Simulation summary

With PBEsol on r2SCAN geometries, we obtain for La on Hf's site in amorphous Hf41Si11N48 (mean over sites) (remark: not checked against measurements; a learned potential made the glass; sites were chosen for an easy hop of the host's atom) a binding energy to a neighboring Hf vacancy (positive = attractive) of 0.60 eV.